First-principles data

* Li2PbIrBr8 in P2/m: r²SCAN+rVV10 net spin moment 0.00 μB per atom
* hexagonal MnBaLiH6 in No. 187: r2SCAN net spin moment 0.33 μB per atom
* monoclinic MnCdRbCl5 in No. 15: r²SCAN+U+rVV10 net spin moment 0.00 μB per atom
* orthorhombic PuAgBa2S5 in No. 36: r²SCAN+rVV10 net spin moment 0.40 μB per atom
* monoclinic Pu2ScCs3Te6 in No. 12: r²SCAN+rVV10 net spin moment 0.00 μB per atom
* trigonal TiZrSc in No. 164: r2SCAN net spin moment 0.22 μB per atom
* tetragonal Cu2Pd5MnCa2 in No. 127: r2SCAN net spin moment 0.00 μB per atom
* triclinic Co2Rb5O4 in No. 2: r2SCAN net spin moment 0.00 μB per atom
* orthorhombic Sn2Mn in No. 70: r2SCAN net spin moment 0.00 μB per atom
* monoclinic MnAgNaTe3 in No. 11: r²SCAN+rVV10 net spin moment 0.54 μB per atom
* orthorhombic Al2PtNi5 in No. 55: r2SCAN net spin moment 0.22 μB per atom
* tetragonal RhRb4SbBr12 in No. 123: r²SCAN+rVV10 net spin moment 0.01 μB per atom
* cubic Gd2SrO4 in No. 227: r2SCAN net spin moment 0.00 μB per atom
* monoclinic ScNi2Na3O6 in No. 12: r²SCAN+U net spin moment 0.00 μB per atom
* trigonal UCdTlCl6 in No. 163: r²SCAN+U net spin moment 0.33 μB per atom
* monoclinic NpCd2Tl3Se6 in No. 12: r²SCAN+rVV10 net spin moment 0.00 μB per atom